Ti6GaSi (P-6m2), As substituting for Si, 1 in 6 / r²SCAN / substitutional energy: -0.17 eV
intermetallic Mg₃ZnAl (C2/m, no. 12), (1 1 0) facet, 12.5 Å thick film / HISS (remark: doubtful: it includes the strain energy of another functional's geometry) / specific surface energy: 0.71 J/m2
cobalt platinum oxide (CoPt₂O₆) (P3̄1m, no. 162), (112̄0) facet, 10.2 Å thick film / HSE06 / ionization potential: 6.87 eV
mercury aluminum sulfide (HgAl₂S₄) (I4̄, no. 82), substitutional Cd on the Al site (site 1 of 2), 1-in-10 replacement / r²SCAN / substitutional energy: 3.15 eV